Computed values

[GGA-PBE] NaLi2CuTiSe4 [P-42m]: density = 3.391 g/cm³, mean distance to the nearest neighbour = 2.513 Å, lattice constant a = 6.291 Å, lattice constant c = 5.744 Å, mean distance from Cu to its 4 nearest neighbours = 2.477 Å, mean distance from Li to its 4 nearest neighbours = 2.624 Å
[DFT-LDA] monoclinic ordered Cs2PbSn0.5Ge0.5I6 [Pm, no. 6]: density = 5.520 g/cm³, mean distance to the nearest neighbour = 3.193 Å, lattice constant a = 10.19 Å, lattice constant b = 4.576 Å, lattice constant c = 17.17 Å, β of the conventional cell = 90.00 °
[GGA-PBE] Pt2SiGe [Pmc21]: density = 12.61 g/cm³, mean distance to the nearest neighbour = 2.458 Å, lattice constant a = 3.681 Å, lattice constant b = 6.109 Å, lattice constant c = 5.750 Å, mean distance from Si to its 8 nearest neighbours = 2.682 Å
[GGA-PBEsol] tetragonal ordered Mg0.5Zn0.5Ni2O4 [I-4, no. 82]: density = 5.495 g/cm³, mean distance to the nearest neighbour = 1.898 Å, lattice constant a = 5.823 Å, lattice constant c = 8.065 Å, mean distance from Mg to its 4 nearest neighbours = 1.967 Å, mean distance from Zn to its 4 nearest neighbours = 1.964 Å
[GGA-PBEsol] tetragonal ordered Cs0.75Rb0.25Br0.5I0.5 [I4mm, no. 107]: density = 4.540 g/cm³, mean distance to the nearest neighbour = 3.715 Å, lattice constant a = 6.141 Å, lattice constant c = 17.41 Å, mean distance from Cs to its 14 nearest neighbours = 4.018 Å, mean distance from Rb to its 14 nearest neighbours = 4.001 Å
[GGA-PBEsol] orthorhombic Cs3V2CrF12 [Amm2, no. 38]: density = 4.188 g/cm³, mean distance to the nearest neighbour = 2.097 Å, lattice constant a = 3.897 Å, lattice constant b = 16.60 Å, lattice constant c = 9.569 Å, mean distance from V to its 6 nearest neighbours = 1.923 Å
[GGA-PBE] Heusler CuAuZn2 [Fm-3m, no. 225]: density = 11.02 g/cm³, mean distance to the nearest neighbour = 2.675 Å, lattice constant a = 6.178 Å, mean distance from Cu to its 8 nearest neighbours = 2.675 Å, mean distance from Au to its 8 nearest neighbours = 2.675 Å; vs expt.: a = 6.112 Å (Cu2MnAl type)
[GGA-PBE] cubic ordered ZnTe0.25S0.75 [P-43m, no. 215]: density = 4.507 g/cm³, mean distance to the nearest neighbour = 2.419 Å, lattice constant a = 5.634 Å, mean distance from Te to its 4 nearest neighbours = 2.584 Å, mean distance from S to its 4 nearest neighbours = 2.395 Å
[rev-vdW-DF2] monoclinic ordered SnS0.125Se0.625Te0.25 [Pm, no. 6]: density = 6.000 g/cm³, mean distance to the nearest neighbour = 2.788 Å, lattice constant a = 8.997 Å, lattice constant b = 4.252 Å, lattice constant c = 12.62 Å, β of the conventional cell = 110.7 °
[GGA-PBE] monoclinic Ti3VO8 [Cm, no. 8]: density = 3.718 g/cm³, mean distance to the nearest neighbour = 1.846 Å, lattice constant a = 12.20 Å, lattice constant b = 3.745 Å, lattice constant c = 6.594 Å, β of the conventional cell = 107.0 °
[GGA-PBE] orthorhombic ordered YHfZr0.5Ti1.5 [Fmm2, no. 42]: density = 6.973 g/cm³, mean distance to the nearest neighbour = 2.997 Å, lattice constant a = 6.430 Å, lattice constant b = 9.989 Å, lattice constant c = 11.41 Å, mean distance from Zr to its 12 nearest neighbours = 3.215 Å
[GGA-PBE] tetragonal Cs2NaScF6 [P4/mmm, no. 123]: density = 4.013 g/cm³, mean distance to the nearest neighbour = 2.292 Å, lattice constant a = 6.526 Å, lattice constant c = 4.349 Å, mean distance from Cs to its 12 nearest neighbours = 3.211 Å
[GGA-PBEsol] rhombohedral ordered Mg0.5Zn0.5Ga1.5Al0.5O4 [R3m, no. 160]: density = 5.279 g/cm³, mean distance to the nearest neighbour = 1.951 Å, lattice constant a = 5.883 Å, lattice constant c = 14.29 Å, mean distance from Zn to its 4 nearest neighbours = 1.970 Å, mean distance from Mg to its 4 nearest neighbours = 1.966 Å
[GGA-PBEsol] tetragonal Ba3GeO5 [I4/mcm, no. 140]: density = 6.063 g/cm³, mean distance to the nearest neighbour = 2.188 Å, lattice constant a = 7.296 Å, lattice constant c = 11.62 Å, mean distance from Ge to its 4 nearest neighbours = 1.770 Å; vs expt.: Ba3GeO5 (tetragonal): density = 5.79 g/cm³
[GGA-PBEsol] triclinic ordered Hf0.25Zr0.25Ti0.5O2 [P-1, no. 2]: density = 5.975 g/cm³, mean distance to the nearest neighbour = 1.968 Å, lattice constant a = 4.738 Å, lattice constant b = 5.603 Å, lattice constant c = 5.619 Å, mean distance from Ti to its 6 nearest neighbours = 1.972 Å
[GGA-PBEsol] In2AlGa3As6 [C2]: density = 5.185 g/cm³, mean distance to the nearest neighbour = 2.489 Å, lattice constant a = 5.794 Å, lattice constant b = 17.47 Å, lattice constant c = 5.793 Å, β of the conventional cell = 90.05 °
[GGA-PBEsol] orthorhombic SnSeS [Imma, no. 74]: density = 5.132 g/cm³, mean distance to the nearest neighbour = 2.623 Å, lattice constant a = 7.396 Å, lattice constant b = 7.633 Å, lattice constant c = 10.53 Å, mean distance from S to its 3 nearest neighbours = 2.586 Å
[PBE+D3(BJ)] orthorhombic NbWS3Se [Pmm2, no. 25]: density = 6.715 g/cm³, mean distance to the nearest neighbour = 2.437 Å, lattice constant a = 3.264 Å, lattice constant b = 12.11 Å, lattice constant c = 5.653 Å, mean distance from Se to its 3 nearest neighbours = 2.557 Å
[GGA-PBEsol] trigonal Hg3Zn3Te5Se [P31m, no. 157]: density = 6.944 g/cm³, mean distance to the nearest neighbour = 2.631 Å, lattice constant a = 7.589 Å, lattice constant c = 7.264 Å, mean distance from Se to its 4 nearest neighbours = 2.547 Å, mean distance from Te to its 4 nearest neighbours = 2.734 Å
[GGA-PBE] triclinic ordered Sn0.25Ge0.25Si0.5O2 [P1, no. 1]: density = 2.830 g/cm³, mean distance to the nearest neighbour = 1.699 Å, lattice constant a = 5.146 Å, lattice constant b = 7.003 Å, lattice constant c = 7.063 Å, mean distance from Sn to its 4 nearest neighbours = 1.954 Å
[GGA-PBE] monoclinic ordered Sc0.25In0.25Al0.5N [Pm, no. 6]: density = 4.399 g/cm³, mean distance to the nearest neighbour = 1.957 Å, lattice constant a = 5.201 Å, lattice constant b = 3.314 Å, lattice constant c = 5.908 Å, β of the conventional cell = 90.16 °
[r2SCAN meta-GGA] rhombohedral Sr2Pd3Pt [R-3m, no. 166]: density = 9.450 g/cm³, mean distance to the nearest neighbour = 2.929 Å, lattice constant a = 5.562 Å, lattice constant c = 13.57 Å, mean distance from Pt to its 6 nearest neighbours = 2.773 Å, mean distance from Pd to its 6 nearest neighbours = 2.779 Å
[GGA-PBE] orthorhombic Ca2Ir2S5O [Amm2, no. 38]: density = 5.910 g/cm³, mean distance to the nearest neighbour = 2.350 Å, lattice constant a = 8.239 Å, lattice constant b = 3.682 Å, lattice constant c = 11.87 Å, mean distance from O to its 2 nearest neighbours = 2.157 Å
[GGA-PBEsol] rhombohedral Ti3GaO6 [R3, no. 146]: density = 5.058 g/cm³, mean distance to the nearest neighbour = 1.959 Å, lattice constant a = 5.053 Å, lattice constant c = 13.78 Å, mean distance from Ga to its 6 nearest neighbours = 2.011 Å, mean distance from Ti to its 6 nearest neighbours = 2.036 Å
[GGA-PBE] monoclinic ordered In0.75Al0.25N [Pm, no. 6]: density = 6.081 g/cm³, mean distance to the nearest neighbour = 2.041 Å, lattice constant a = 5.616 Å, lattice constant b = 3.450 Å, lattice constant c = 6.025 Å, β of the conventional cell = 90.23 °
[PBE+D3(BJ)] trigonal TaSeS [P3m1, no. 156]: density = 8.179 g/cm³, mean distance to the nearest neighbour = 2.510 Å, mean distance from Se to its 3 nearest neighbours = 2.594 Å, mean distance from S to its 3 nearest neighbours = 2.469 Å
[GGA-PBEsol] monoclinic HfTi2Nb3C3N3 [Cm, no. 8]: density = 8.235 g/cm³, mean distance to the nearest neighbour = 2.146 Å, lattice constant a = 13.50 Å, lattice constant b = 3.107 Å, lattice constant c = 6.234 Å, β of the conventional cell = 103.3 °
[r2SCAN meta-GGA] Rb4B4Se9S3 [P1]: density = 3.698 g/cm³, mean distance to the nearest neighbour = 2.298 Å, lattice constant a = 6.099 Å, lattice constant b = 7.281 Å, lattice constant c = 12.43 Å, mean distance from Se to its nearest neighbour = 2.073 Å
[GGA-PBE] cubic TaAg4W3 [Im-3m, no. 229]: density = 14.26 g/cm³, mean distance to the nearest neighbour = 2.802 Å, lattice constant a = 6.472 Å, mean distance from Ta to its 8 nearest neighbours = 2.802 Å, mean distance from Ag to its 8 nearest neighbours = 2.802 Å
[r2SCAN meta-GGA] ThHf3Pd12 [P-3m1]: density = 12.89 g/cm³, mean distance to the nearest neighbour = 2.804 Å, lattice constant a = 5.684 Å, lattice constant c = 9.410 Å, mean distance from Th to its 12 nearest neighbours = 2.895 Å, mean distance from Hf to its 12 nearest neighbours = 2.851 Å
[GGA-PBE] L12 CuNi3: density = 8.944 g/cm³, mean distance to the nearest neighbour = 2.506 Å, lattice constant a = 3.543 Å, mean distance from Ni to its 12 nearest neighbours = 2.506 Å, mean distance from Cu to its 12 nearest neighbours = 2.506 Å
[PBE+D3(BJ)] monoclinic ordered Sn0.5Ge0.5S2 [P2/m, no. 10]: density = 4.236 g/cm³, mean distance to the nearest neighbour = 2.462 Å, lattice constant a = 5.763 Å, lattice constant b = 3.537 Å, lattice constant c = 6.148 Å, β of the conventional cell = 90.15 °